Formula & Space group & Theory & Permittivity at 633 nm (ε1) & Permittivity at 633 nm (ε2) \\
\hline
Mg2GaAl & C2/m & r2SCAN & -24 & 33 \\
tetragonal HfIr2Au & P4/mmm & r2SCAN & 16 & 22 \\
LaPd3Ge & Cmcm & r2SCAN & -1.6 & 16 \\
MnPd4Ag3 & I4/mmm & r2SCAN & -3.9 & 20 \\
SrAgGa & P-6m2 & r2SCAN & -12 & 7.6 \\
monoclinic In7Sn3Bi2 & P2/m & r2SCAN & -34 & 22 \\
Zr2Ni6Cu & C2/m & r2SCAN & -7.5 & 23 \\
Y6ZnS5 & C2/m & r2SCAN & -3.9 & 9.9 \\